1. CrVP$_{2}$O$_{8}$F$_{2}$ (P$\bar{1}$, no. 2): r2SCAN+U cell volume per atom 11.7 Å³ per atom
2. AgPdSr$_{2}$ (P2$_{1}$/m, no. 11): r2SCAN meta-GGA cell volume per atom 29.3 Å³ per atom
3. AlGaAu$_{4}$ (P4/mmm, no. 123): r2SCAN meta-GGA cell volume per atom 16.8 Å³ per atom
4. Rb3Mn2InCl9 (P-3m1): r2SCAN+U+rVV10 cell volume per atom 27.0 Å³ per atom
5. Y$_{7}$PS$_{5}$ (C2/m, no. 12): r2SCAN meta-GGA cell volume per atom 22.2 Å³ per atom
6. Np$_{2}$CrTl$_{3}$S$_{6}$ (C2/m, no. 12): r2SCAN meta-GGA cell volume per atom 25.4 Å³ per atom
7. InCaTl$_{2}$Cl$_{5}$ (Cmc2$_{1}$, no. 36): r2SCAN+rVV10 cell volume per atom 32.6 Å³ per atom
8. Ba3Sr2 (P21/m): r2SCAN meta-GGA cell volume per atom 63.3 Å³ per atom
9. NpTl$_{2}$CsBr$_{6}$ (P2$_{1}$/c, no. 14): r2SCAN+U cell volume per atom 40.9 Å³ per atom
10. YSc2SnB (P4/mmm): r2SCAN meta-GGA cell volume per atom 21.9 Å³ per atom
11. La$_{4}$N$_{2}$Te$_{3}$ (C2/m, no. 12): r2SCAN+rVV10 cell volume per atom 28.7 Å³ per atom
12. RbMgH$_{3}$ (rubidium magnesium hydride) (R$\bar{3}$m, no. 166): r2SCAN meta-GGA cell volume per atom 15.1 Å³ per atom